gas-phase reaction TaF4(SH) → TaF4 + SH | a collision-limit estimate on r2SCAN-D4//PBE0-D3(BJ) (remark: not checked against measurements) | log10 of an upper bound on the high-pressure rate constant in s⁻¹ (200 °C) -18.9 | log10 of an upper bound on the high-pressure rate constant in s⁻¹ (300 °C) -12.5 | log10 of an upper bound on the high-pressure rate constant in s⁻¹ (400 °C) -8.0
amorphous InGaZnO4 with 6.9 OH/nm², reaction O-SiH2(NEt2)* + H2O → O-SiH2(OH)* + HNEt2 (co-reactant's ligand exchange; following O-H* + SiH2(NEt2)2 → O-SiH2(NEt2)* + HNEt2; the grafted Si is bonded to one O of the surface), slab model with a 1.16 nm² lateral cell | HSE06-D3(BJ)//r2SCAN+rVV10 (remark: r2SCAN+rVV10 missed its lab check on barriers; a lower path may exist; one patch of a glass that a learned potential made) | activation barrier (from the adsorbed state) 0.87 eV | transition-state energy (relative to the separated reactants) 0.07 eV | reverse barrier (from the adsorbed products) 1.06 eV | overall barrier (largest rise from any state to a later one, desorption included) 0.87 eV
4-atom platinum cluster on the (111) surface of silver, lowest-energy 3D or upright configuration | r2SCAN+rVV10 | shortest Pt-Pt distance within the cluster 2.53 Å | shortest distance to a surface Ag atom 2.68 Å | net Bader charge on the cluster -0.64 e | net Hirshfeld spin moment on the cluster 2.2 μB | adhesion energy against the free cluster frozen in this shape (positive if bound) 7.17 eV
wurtzite BeO in P6_3mc, Mg_Be, electrically neutral | PBEsol (partly with r2SCAN force constants) + T-matrix (remark: not checked against measurements) | resonant phonon-scattering frequency 6.3 THz